Compound  System  Functional  Remark  E$_{seg}$ relative to a substitutional site in bulk RuAl (negative if bound) [eV]
RuAl (CsCl prototype), Σ5 (210)[001] symmetric tilt GB, Mn on Al site  substitutional at the most open Al site, one solute per 1.19 nm²  r²SCAN  not checked against measurements  -0.06